Computed values

* B2SiGe3P2 [C2]: LDA frequency of the highest optical mode at Γ in the computed cell 736.7 cm-1, enthalpy of mixing ΔH_mix from the I-42d end members BSi2P and BGe2P 1.120 meV per atom
* Pt4In7Sn intermetallic [P-43m]: r2SCAN frequency of the highest optical mode at Γ in the computed cell 167.7 cm-1
* Ag2Hg4B2Se3S5 [P1]: HSE06 frequency of the highest optical mode at Γ in the computed cell 666.1 cm-1, enthalpy of mixing ΔH_mix from the Pmn21 end members AgHg2BS4 and AgHg2BSe4 -3.752 meV per atom
* In4NSb3 [Pmm2]: PET-OMAD-S (machine-learned potential) frequency of the highest optical mode at Γ in the computed cell 470.1 cm-1
* zinc oxide [F-43m]: PBEsol frequency of the highest optical mode at Γ in the computed cell 529.4 cm-1
* MgCdSe2 [Pmmn]: r2SCAN frequency of the highest optical mode at Γ in the computed cell 223.8 cm-1
* CdHgS2 (cadmium mercury sulfide) [C2]: rVV10 frequency of the highest optical mode at Γ in the computed cell 307.4 cm-1, enthalpy of mixing ΔH_mix from the P3221 end members HgS and CdS 15.14 meV per atom
* Y5ScWO12 (yttrium scandium tungsten oxide) [P1]: HSE06 frequency of the highest optical mode at Γ in the computed cell 829.0 cm-1, enthalpy of mixing ΔH_mix from the R-3 end members Sc6WO12 and Y6WO12 4.555 meV per atom
* ZnMgO2 (zinc magnesium oxide) [Pmmn]: LDA frequency of the highest optical mode at Γ in the computed cell 542.3 cm-1
* Li2SiSe2S [Cc]: HSE06 frequency of the highest optical mode at Γ in the computed cell 555.4 cm-1, enthalpy of mixing ΔH_mix from the Cc end members Li2SiSe3 and Li2SiS3 -2.715 meV per atom
* RbKNb2O6 (rubidium potassium niobium oxide) [I4mm]: MACE-MPA-0 (machine-learned potential) frequency of the highest optical mode at Γ in the computed cell 842.7 cm-1
* A15 Ta3Si: PET-MAD-S 1.6 (machine-learned potential) frequency of the highest optical mode at Γ in the computed cell 268.5 cm-1
* ScRhZn2Cd2 intermetallic [Imm2]: PBEsol frequency of the highest optical mode at Γ in the computed cell 316.0 cm-1
* Ca2CdO3 (calcium cadmium oxide) [Immm]: r2SCAN frequency of the highest optical mode at Γ in the computed cell 739.8 cm-1
* TaNb2WO6 [R3]: PET-MAD-S 1.6 (machine-learned potential) frequency of the highest optical mode at Γ in the computed cell 586.7 cm-1
* Ba2In3Si (barium indium silicide) [Amm2]: PET-OMat-S (machine-learned potential) frequency of the highest optical mode at Γ in the computed cell 205.3 cm-1
* Ti2LiSn intermetallic [Cmmm]: PET-OMat-S (machine-learned potential) frequency of the highest optical mode at Γ in the computed cell 390.4 cm-1
* YOI [R-3m]: MACE-MPA-0+D3(BJ) (machine-learned potential) frequency of the highest optical mode at Γ in the computed cell 458.5 cm-1
* Ag2ZnSiSe2S2 [C2]: r²SCAN+D3(BJ)-ATM frequency of the highest optical mode at Γ in the computed cell 492.3 cm-1
* Cd2HgZnTe4 (cadmium mercury zinc telluride) [Pm]: PET-OMAD-S+D3(BJ) (machine-learned potential) frequency of the highest optical mode at Γ in the computed cell 189.0 cm-1, enthalpy of mixing ΔH_mix from the Pm end members Cd3ZnTe4 and Hg3ZnTe4 1.938 meV per atom
* TiAgCuFr2Te4 [C222]: r2SCAN frequency of the highest optical mode at Γ in the computed cell 282.8 cm-1, enthalpy of mixing ΔH_mix from the C222 end members Fr2Cu2TiTe4 and Fr2Ag2TiTe4 -0.692 meV per atom
* MgZr2O5 (magnesium zirconium oxide) [Cmcm]: r2SCAN frequency of the highest optical mode at Γ in the computed cell 727.5 cm-1
* MgCd2Se3 (magnesium cadmium selenide) [Cc]: PET-OMat-S (machine-learned potential) frequency of the highest optical mode at Γ in the computed cell 272.8 cm-1, enthalpy of mixing ΔH_mix from the F-43m end members CdSe and MgSe 1.016 meV per atom
* SiGe3 [I-42d]: PBEsol frequency of the highest optical mode at Γ in the computed cell 391.8 cm-1
* Ta2SrSO5 [Cm]: r2SCAN frequency of the highest optical mode at Γ in the computed cell 745.5 cm-1
* Cs2O8IBr [I-4m2]: r2SCAN frequency of the highest optical mode at Γ in the computed cell 891.0 cm-1
* Rb3CsN6I2 [P4]: r2SCAN frequency of the highest optical mode at Γ in the computed cell 2103 cm-1, enthalpy of mixing ΔH_mix from the P4/mbm end members Rb2N3I and Cs2N3I 3.362 meV per atom
* Ba2SrNiO4 (barium strontium nickel oxide) [C2/c]: HSE06 frequency of the highest optical mode at Γ in the computed cell 607.5 cm-1, maximum local spin moment 1.512 Bohr magnetons, enthalpy of mixing ΔH_mix from the R-3c end members Ba3NiO4 and Sr3NiO4 16.95 meV per atom
* GeGaSbS [P3m1]: r²SCAN+D3(BJ) frequency of the highest optical mode at Γ in the computed cell 303.7 cm-1
* MgAl2F8 (magnesium aluminum fluoride) [C2/m]: HSE06+D3(BJ) frequency of the highest optical mode at Γ in the computed cell 862.7 cm-1
* GaAg2BTe3Se [P1]: PBEsol frequency of the highest optical mode at Γ in the computed cell 525.8 cm-1, enthalpy of mixing ΔH_mix from the I-4 end members Ag2GaBSe4 and Ag2GaBTe4 7.735 meV per atom
* yttrium sulfide [P-3m1]: PET-OMAD-S+D3(BJ) (machine-learned potential) frequency of the highest optical mode at Γ in the computed cell 314.2 cm-1